First-principles data

Mg2Ag4Ga2OF13 (space group Pm), middle pair | HSE06 | calculated widest gap near the Fermi level 1.519 eV | calculated gap between filled and empty levels 1.478 eV | net spin moment of the cell 2 μB | largest spin moment on one atom 0.529 μB | interaction energy of the pair (negative for attraction) -0.117 eV
Au5Ag (space group P-6m2), Ga substituting for Au (site 3 of 3), 2.22% Ga | PBEsol | density of states within about 0.4 eV of the Fermi level 0.290 states/eV per atom
Al3 Ga1 P3 Sb1 (space group Amm2) | SevenNet-0 (machine-learned potential) | bulk modulus 78 GPa
B1 Ca2 Ir1 (space group R3m), neutral point defect V(Ir), 28-atom supercell | vdW-DF | density of states within about 0.4 eV of the Fermi level 0.603 states/eV per atom